an O vacancy with added N near the interface of monoclinic HfO2(001) on amorphous SiO2, 1.5 Å into the monoclinic HfO2 from interface 1 by r²SCAN (remark: one site in one model; one charge is only metastable; the defect moves or rebonds away from this site; includes a wider rearrangement of the stack; the same calculation in HSE06 missed its lab check) -> E(+5/+3) − E_v, m-HfO₂ -0.31 eV, E(+4/+3) − E_v, m-HfO₂ -0.44 eV
bromellite (BeO), argon interstitial by DD-RSH-CAM (remark: the carriers may be the host's own; a lower state may be missing; a charge may not be stable; the guest may have taken a host atom's site; this method missed its lab check) -> highest stable charge state 4 e
clean Cu(111), surface Cu atom (bonded to 9 Cu, and to Cl and Ge of the adsorbate; 0.1 Å above the adsorbate-free surface's top heavy atom; one of 2 alike) beside intact adsorbed GeCl2, θ = 1.14 nm⁻² by RPBE ΔSCF on r2SCAN+rVV10 geometries (remark: its lab check passed, but had no case like this; at best metastable, as a reacted form is lower) -> E_B(Cu 2p3/2) (E_F = 0, calibrated to one experimental line) 932.72 eV, XPS chemical shift of Cu 2p3/2 from the substrate component -0.09 eV
TiN(111) slab with a full monolayer of NH at the lattice sites of the next N layer, band of the N-H stretch of NH bonded to three Ti (7 modes per cell) at the reacting site before the step N-H* + MoO2Cl2 → N-MoO2Cl* + HCl, 0.9 nm² per periodic cell by r2SCAN+rVV10 (remark: an idealized termination) -> average interatomic distance in the bonds that stretch 1.016 angstrom, k_∥ (Cartesian, interatomic, along the bond) 41.4 eV/Å²
quartz (SiO₂) in P3₂21, silver at the silicon position by HSE06 (remark: a further charge may be stable; the carriers may be the host's own; a charge may not be stable) -> highest stable charge state 3 e
gaseous SiEt(NMe2)3, name: tris(dimethylamino)(ethyl)silane by binary-encounter-Bethe (BEB) theory on G0W0 levels//ωB97X-D3(BJ) (remark: not checked against measurements) -> σ_ion (total, electron impact, 50 eV) 34.0 Å², σ_ion (total, electron impact, 70 eV) 35.8 Å², σ_ion (total, electron impact, 100 eV) 34.6 Å², σ_ion (total, electron impact, 200 eV) 27.2 Å², σ_ion (total, electron impact, 500 eV) 15.8 Å², σ_ion (total, electron impact, 1000 eV) 9.53 Å²
substitutional bismuth on an tantalum site in a-Ni₅₀Ta₅₀, site-averaged by r²SCAN (remark: not checked against measurements; a learned potential made the glass; only 2 sites gave a value) -> substitutional defect formation energy (bulk Bi and bulk Ta reservoirs) 1.56 eV
surface step HCOOH* + O* → HCOO* + OH* on an Ru(0001) slab carrying 9.8 preadsorbed O atoms per nm², slab cell with a surface area of 1.02 nm² by optB88-vdW//rev-vdW-DF2 (remark: the same calculation in rev-vdW-DF2 missed its lab check on clean surfaces' barriers; the saddle is mainly another motion than the bond's breaking) -> activation energy of the reverse reaction from the separately adsorbed products 0.83 eV, TS energy shift, covered minus clean surface, gas-referenced 0.71 eV
4H-SiC in P63mc, P on Si's site next to a vacancy of C, 4H polytype, charge +2, C3v symmetry by r²SCAN -> interatomic distance d_P–C from the defect P, averaged over 3 adjacent C atoms 1.818 angstrom, total spin moment m_spin 1 μ_B
ZrO₂(-111) (monoclinic, fluorinated surface, 18.0 F/nm²), ligand transfer F* + AlCl(CH3)2 → CH3* + AlFCl(CH3), which hands CH3 to a top Zr atom (originally bonded to 5 F and 3 O; already with 1 CH3 in place of as many F), 1.33 nm² slab cell by r2SCAN+rVV10 (remark: the starting surface has a lower form; the surface is metastable, as it has a lower form) -> change in zero-point energy on adsorption, before reaction 0.06 eV, reaction ZPE change, ΔZPE_rxn (separated products minus separated reactants) 0.04 eV
amorphous Ga-Zn-O with Ga:Zn = 1:2, O atom (bonded to 1 Ga and 3 Zn at 1.84 to 2.18 Å), undefected host, quenched structure no. 3 by r²SCAN (remark: such values missed their lab check; a learned potential made the glass; the sign means little, as η is near 1) -> NQCC C_Q for ¹⁷O 2.93 MHz, quadrupolar asymmetry parameter η_Q 0.93
gaseous AlH(OH2), name: aquahydridoaluminium by binary-encounter-Bethe (BEB) theory on Hartree-Fock orbitals with an ωB97M-V threshold (remark: this method missed its lab check; a structure keeps a stray imaginary mode) -> maximum total EI cross section 7.38 Å²